Calculated properties

HSE06 predicts that the N_C–Be_Si pair in 4H-SiC (lowest-energy configuration for each charge state) (remark: not checked against measurements) has an Ω_rel at q = 0 of -3.5 Å³, a slope of the defect formation energy versus biaxial strain in the (001) plane (tensile positive) for charge state 0 of 116 meV/%, a strain derivative of the defect formation energy for uniaxial stress along [100] (tensile strain positive), charge state 0, minimum over defect orientations of 20 meV/% and a maximum ∂E_form/∂ε over orientations, uniaxial tension along [100] with lateral relaxation, charge state 0 of 58 meV/%.